When the (11-20) surface plane of rhombohedral LaAgO2 (space group R-3m) (3.8 Å slab) is calculated with PBE+D3 (remark: doubtful: it includes the strain energy of another functional's geometry), the surface energy γ is 0.9 J/m2.
When the (111) surface of fluorite-type CoSi2 (space group Fm-3m) (18.3 Å film) is calculated with GGA-PBEsol (remark: doubtful: it includes the strain energy of another functional's geometry), the surface energy γ is 1.7 J/m2.
When the (110) surface plane of CsCl-type CsI (space group Pm-3m) (16.5 Å slab) is calculated with PBE+D3(BJ) (remark: doubtful: it includes the strain energy of another functional's geometry), the surface energy γ is 0.2 J/m2.
We ran GGA-PBEsol on the (100) surface of Ti2Mo2CN3 (space group Imm2) (5.7 Å film) and found that its surface energy γ is 2.6 J/m2.
When the (010) surface plane of orthorhombic AuIn2Sn2 (space group Fmm2) (4.9 Å slab) is calculated with PET-OMAD-S (machine-learned potential) (remark: doubtful), the surface energy γ is 0.5 J/m2.
We ran PET-OMat-S (machine-learned potential) on the (100) surface plane of monoclinic NbCr3C4 (space group C2/m) (14.4 Å slab) and found that its surface energy γ is 2.1 J/m2.
When the (100) surface plane of alpha-CsHF2 (15.3 Å slab) is calculated with CHGNet 0.3.0 (machine-learned potential), the surface energy γ is 0.1 J/m2.
When the (010) surface plane of orthorhombic PtPdSi2 (space group Pmc2_1) (11.9 Å slab) is calculated with LDA, the surface energy γ is 2.4 J/m2.
When the (100) surface of TiNbO4 (space group Cmmm) (9.9 Å film) is calculated with r²SCAN (remark: doubtful: it includes the strain energy of another functional's geometry), the surface energy γ is 1.0 J/m2.
We ran WC on the (10-10) surface of Ti (space group P6/mmm) (18.5 Å film) (remark: doubtful: it includes the strain energy of another functional's geometry) and found that its surface energy γ is 2.5 J/m2. When Ti (phase not stated) is measured, the mean surface energy is 1.7 J/m² (high temperature, printed temperature unit doubtful).
When the (010) surface of ZrWN2O2 (space group Pc) (15.3 Å film) is calculated with GGA-PBE, the surface energy γ is 0.3 J/m2.
We ran GGA-PBEsol on the (010) surface of Ti2CN (space group Pmmn) (6.4 Å film) and found that its surface energy γ is 1.7 J/m2.
We ran PET-OMat-S (machine-learned potential) on the (10-10) surface of NiCuSb2 (space group P-3m1) (3.5 Å film) and found that its surface energy γ is 0.6 J/m2.
We ran PET-OMAD-S+D3(BJ) (machine-learned potential) on the (100) surface plane of orthorhombic ordered In0.5Al0.5P (space group Pmn2_1) (4.0 Å slab) and found that its surface energy γ is 0.9 J/m2.
When the (100) surface plane of orthorhombic TiCoSi (space group Pnma) (6.1 Å slab) is calculated with r²SCAN (remark: doubtful: it includes the strain energy of another functional's geometry), the surface energy γ is 2.8 J/m2.
We ran GGA-PBEsol on the (100) surface plane of tetragonal KLaTiO4 (space group P4/nmm) (7.6 Å slab) and found that its surface energy γ is 0.8 J/m2.